RbOH (P21/m): theory against experiment

Formation energy. Calculations give -1.392 eV/atom with DFT (r2SCAN) and -1.434 eV/atom with r2SCAN+rVV10. In the lab it is -98.9 kcal/mol, or -1.43 eV/atom (formation enthalpy, 298 K).

Density. Calculations give 3.35 g/cm³ with PBE+D3(BJ), 3.452 g/cm³ with DFT (PBEsol), 3.5 g/cm³ with r2SCAN+rVV10, 3.088 g/cm³ with DFT (PBE) and 3.38 g/cm³ with DFT (r2SCAN). Experiment gives 3.203 g/cm³ (284 K).